pristine Mo(110), reaction Ru(acac)2(CO)2 → C12H13O6Ru* + H* (by C-H scission; Ru(acac)2(CO)2 = bis(acetylacetonato)dicarbonylruthenium), 1.54 nm² cell, gas at 10 Pa
functional: transition-state theory on optB88-vdW//r2SCAN+rVV10
remark: r2SCAN+rVV10 missed its lab check on sticking probabilities; a lower path may exist; the adsorbed molecule has a nearly broken bond; with estimated vibrations
log10 of the net rate per site in s⁻¹, ignoring competing reactions (150 °C): 4.1
log10 of the net rate per site in s⁻¹, ignoring competing reactions (250 °C): 4.1
log10 of the net rate per site in s⁻¹, ignoring competing reactions (350 °C): 4.0
log10 of the net rate per site in s⁻¹, ignoring competing reactions (450 °C): 4.0

amorphous SiO2 with 4.1 OH per nm², reaction O-H* + LaCp3 → O-La(C5H5)2* + CpH (LaCp3 = tris(cyclopentadienyl)lanthanum) at a full inhibitor layer of (dimethylamino)trimethylsilane (bound by SiMe3(NMe2) + H* → SiC3H9* + C2H7N; 2.8 per nm²), less one molecule per cell,, 1.45 nm² cell, gas at 10 Pa
functional: transition-state theory on rev-vdW-DF2//r2SCAN+rVV10
remark: not checked against measurements; one patch of a glass that a learned potential made; the slab has a lower form; with estimated vibrations
log10 of the net rate per site in s⁻¹, ignoring competing reactions (150 °C): -0.3
log10 of the net rate per site in s⁻¹, ignoring competing reactions (250 °C): -0.7
log10 of the net rate per site in s⁻¹, ignoring competing reactions (350 °C): -0.9

hydroxylated m-ZrO2(-111) surface (4.5 bridging OH/nm²), reaction MoCl5 → MoCl4* + Cl* at a full inhibitor layer of butanal (bound by butanal + H* → C4H9O*; 3.0 per nm²), less one molecule per cell,, 1.33 nm² cell
functional: r2SCAN+rVV10
remark: not checked against measurements; an unconfirmed saddle; the true top may be higher
transition-state energy (relative to the separated reactants): -2.64 eV
shift of the transition-state energy by the inhibitor (inhibited less uninhibited surface, each at its best site): 0.29 eV

pristine Cu(111), (2,4-dimethylpentadienyl)(ethylcyclopentadienyl)ruthenium adsorbed on a full inhibitor layer of acetylacetone (enol) (bound by Hacac → C5H7O2* + ½ H2; 2.7 per nm²), 1.48 nm² cell
functional: r2SCAN+rVV10
shortest distance from the molecule's H to an inhibitor's H: 2.22 Å
height of the precursor's Ru above the undisturbed layer's top heavy atom: 3.0 Å
net Bader charge of the adsorbed molecule: 0.01 e